Simulation summary

DFT (PBEsol) run on ZrNiGe (space group Pnma) finished: average volume per atom = 15 Å3/atom
WC run on Al2GaP3 (space group Immm) finished: mean density of states in a window of roughly ±0.2 eV centred on EF = 0.435 states/eV per atom